DFT results

an optimally tuned hybrid (PBE-based) run on rock-salt AgBr (space group Fm-3m) finished: tuned short-range Hartree–Fock exchange fraction = 36.6 %, spread of the WF selected for tuning = 1.90 Å²
an optimally tuned hybrid (PBE-based) run on CsBr2F (space group P-6m2) finished: tuned short-range Hartree–Fock exchange fraction = 45.4 %, spread of the WF selected for tuning = 1.72 Å²
an optimally tuned hybrid (PBE-based) run on Li₂SnS₃ (space group Imm2, No. 44) finished: tuned short-range Hartree–Fock exchange fraction = 34.7 %, spread of the WF selected for tuning = 1.90 Å²
an optimally tuned hybrid (PBE-based, from HSE06's permittivity) run on SrCa₄O₅ (space group R3̄m, No. 166), permittivity: HSE06 finished: tuned short-range Hartree–Fock exchange fraction = 27.4 %, spread of the WF selected for tuning = 1.27 Å²
an optimally tuned hybrid (PBE-based) run on KVO₂(TeO₃) (space group Pna2₁, No. 33) finished: tuned short-range Hartree–Fock exchange fraction = 24.3 %, spread of the WF selected for tuning = 1.10 Å²
an optimally tuned hybrid (PBE-based) run on Pb₂PdCl₆ (space group C2/m, No. 12) finished: tuned short-range Hartree–Fock exchange fraction = 24.8 %, spread of the WF selected for tuning = 0.92 Å²
an optimally tuned hybrid (PBE-based) run on ZnAl₂Se₄ (zinc aluminum selenide) (space group I4̄, No. 82) finished: tuned short-range Hartree–Fock exchange fraction = 37.1 %, spread of the WF selected for tuning = 2.44 Å²
an optimally tuned hybrid (PBE-based) run on Cs₄IBr₃ (space group P4/mmm, No. 123) finished: tuned short-range Hartree–Fock exchange fraction = 48.4 %, spread of the WF selected for tuning = 2.96 Å²
an optimally tuned hybrid (PBE-based) run on RhF3 (space group R-3c) finished: tuned short-range Hartree–Fock exchange fraction = 21.3 %, spread of the WF selected for tuning = 2.02 Å²
an optimally tuned hybrid (PBE-based) run on ZrIrSb (space group F4̄3m, No. 216) finished: tuned short-range Hartree–Fock exchange fraction = 16.3 %, spread of the WF selected for tuning = 4.72 Å²
an optimally tuned hybrid (PBE-based) run on beta-gallia (space group C2/m, No. 12) finished: tuned short-range Hartree–Fock exchange fraction = 27.6 %, spread of the WF selected for tuning = 1.04 Å²
an optimally tuned hybrid (PBE-based) run on K₂HfO₃ (space group Pnma, No. 62) finished: tuned short-range Hartree–Fock exchange fraction = 28.7 %, spread of the WF selected for tuning = 1.18 Å²
an optimally tuned hybrid (PBE-based) run on Ruddlesden-Popper Sr2TiO4 (space group I4/mmm) finished: tuned short-range Hartree–Fock exchange fraction = 23.2 %, spread of the WF selected for tuning = 1.32 Å²
an optimally tuned hybrid (PBE-based) run on Na₃MoO₄Br (space group P4/nmm, No. 129) finished: tuned short-range Hartree–Fock exchange fraction = 55.0 %, spread of the WF selected for tuning = 1.64 Å²
an optimally tuned hybrid (PBE-based) run on BaSrCu₄O₄ (space group I4̄m2, No. 119) finished: tuned short-range Hartree–Fock exchange fraction = 27.9 %, spread of the WF selected for tuning = 0.88 Å²
an optimally tuned hybrid (PBE-based) run on double perovskite Ba₂ScTaO₆ (space group Fm3̄m, No. 225) finished: tuned short-range Hartree–Fock exchange fraction = 23.5 %, spread of the WF selected for tuning = 1.46 Å²
an optimally tuned hybrid (PBE-based) run on Zn(OH)₂ (zinc(II) hydroxide) (space group Cmc2₁, No. 36) finished: tuned short-range Hartree–Fock exchange fraction = 33.8 %, spread of the WF selected for tuning = 0.86 Å²
an optimally tuned hybrid (PBE-based) run on GaAlS₃ (space group R3̄m, No. 166) finished: tuned short-range Hartree–Fock exchange fraction = 34.0 %, spread of the WF selected for tuning = 2.24 Å²
an optimally tuned hybrid (PBE-based) run on PbI₂ (lead diiodide) (space group P3̄m1, No. 164) finished: tuned short-range Hartree–Fock exchange fraction = 34.6 %, spread of the WF selected for tuning = 3.51 Å²
an optimally tuned hybrid (PBE-based) run on La₃SbSe₃ (space group Cc, No. 9) finished: tuned short-range Hartree–Fock exchange fraction = 21.0 %, spread of the WF selected for tuning = 5.38 Å²
an optimally tuned hybrid (PBE-based) run on Cs₄ICl₃ (space group Im3̄m, No. 229) finished: tuned short-range Hartree–Fock exchange fraction = 48.9 %, spread of the WF selected for tuning = 3.37 Å²
an optimally tuned hybrid (PBE-based) run on Hf2GeO6 (space group I41/a) finished: tuned short-range Hartree–Fock exchange fraction = 27.2 %, spread of the WF selected for tuning = 1.12 Å²
an optimally tuned hybrid (PBE-based) run on ZnAl₂Te₄ (zinc aluminum telluride) (space group I4̄, No. 82) finished: tuned short-range Hartree–Fock exchange fraction = 34.6 %, spread of the WF selected for tuning = 3.40 Å²
an optimally tuned hybrid (PBE-based) run on YSF (space group P63mc) finished: tuned short-range Hartree–Fock exchange fraction = 36.1 %, spread of the WF selected for tuning = 2.17 Å²
an optimally tuned hybrid (PBE-based) run on CdSnF₆ (space group R3̄, No. 148) finished: tuned short-range Hartree–Fock exchange fraction = 41.5 %, spread of the WF selected for tuning = 0.56 Å²
an optimally tuned hybrid (PBE-based) run on BaSr₄O₅ (space group I4/m, No. 87) finished: tuned short-range Hartree–Fock exchange fraction = 24.6 %, spread of the WF selected for tuning = 1.94 Å²
an optimally tuned hybrid (PBE-based) run on TaBO₄ (tantalum orthoborate) (space group I4₁/amd, No. 141) finished: tuned short-range Hartree–Fock exchange fraction = 27.0 %, spread of the WF selected for tuning = 0.98 Å²
an optimally tuned hybrid (PBE-based) run on HfSnO₄ (space group Cmmm, No. 65) finished: tuned short-range Hartree–Fock exchange fraction = 26.1 %, spread of the WF selected for tuning = 0.91 Å²